DFT results

compound, system, method, remark, result
"aqueous conversion of [Fe(C2H3O2)(H2O)5]²⁺ (octahedral, sextet, ligand bound by 1 carboxyl O) to [Fe(C2H3O2)(H2O)4]²⁺ (octahedral, sextet, ligand bound by 2 carboxyl O)", "balanced by liquid water; ligand, in any protonation state: acetate", r2SCAN-D4/SMD//B3LYP-D4 with no outer waters, not checked against measurements, ΔG° at 25 °C 14.5 kJ mol⁻¹
reaction Ru(cymene)(chd)* + O* → Ru(chd)* + cyclo[C(CH(CH3)2)CH(O)CHC(CH3)CHCH]* on Ru(0001), "chd: 1,3-cyclohexadiene, cymene: p-cymene", r2SCAN+rVV10//rev-vdW-DF2, this method puts whole depositions too far uphill, ΔE of reaction with adsorbates at infinite separation -1.24 eV